Calculated properties

A neutral O-site vacancy (V_O) (site 2 of 3) in Lu2Ge2O7 (lutetium pyrogermanate) in C2/m (33 atoms per supercell) was studied in HISS, where its calculated largest energy gap near the Fermi level equals 4.987 eV and its calculated HOMO-LUMO gap equals 4.987 eV.
Within mTASK, a neutral Ag-site vacancy (V_Ag) (next to 3 Ag, 1 Se and 3 Te) in ordered Ag2Se0.25Te0.75 in P1 (24 atoms per supercell) is found to have a calculated largest energy gap near the Fermi level of 0.533 eV and a calculated HOMO-LUMO gap of 0.000 eV.